Formula; Space group; Case; Theory; Mean atomic volume [A^3/atom]
MgAgPdAu; Pmmm, No. 47; -; DFT-PBEsol; 16
BaCd3S4; P4/mmm, No. 123; at 2 GPa; r2SCAN+SOC; 23